Computed values

DFT-PBEsol predicts that As-site Sb in PdYAs (space group P4/nmm, no. 129) (1 in 8) has a density of states N(E) averaged over approximately E_F ± 0.4 eV of 0.186 states/eV per atom.